Formula	Space group	Case	Theory	Remark	Result
(10-11)-oriented PdAu2 surface	R-3m, rhombohedral	slab thickness = 8.6 Å	r²SCAN+SOC	doubtful: it includes the strain energy of another functional's geometry	specific surface energy 1.40 J/m²
(10-10)-oriented YSc3Ni4 surface	R-3m, rhombohedral	slab thickness = 5.1 Å	r²SCAN+rVV10	-	calculated band-gap energy 0.00 eV
TiNbMo2	Fm-3m	-	PET-MAD-S 1.6 (machine-learned potential)	without LO-TO splitting	maximum zone-center phonon frequency (no LO-TO splitting) 247 1/cm
CdZn3STe3	Cm, monoclinic	-	MACE-MPA-0+D3(BJ) (machine-learned potential)	-	mean atomic volume 27.7 Å^3/atom
Nb3B4	C2/m	Cl substituting for B (9-fold site), 1 in 20	DFT-r2SCAN	-	ΔE_sub 5.39 eV
SnGeTe3	P-31m, trigonal	nanosheet, 1-layer-thick film	rVV10	-	calculated band-gap energy 0.00 eV
Y8PTe4Se3	R-3m, rhombohedral	neutral vacant Y site (VY) (next to 3 Se and 3 Te), 32-site supercell	DFT-PBEsol	-	mean density of states in a window of roughly ±0.4 eV centred on EF 0.400 states/eV per atom
Na2PSe3	Cmce, orthorhombic	P-site Si (SiP), 1/4 substitution	DFT-PBEsol	-	ΔE_sub 0.20 eV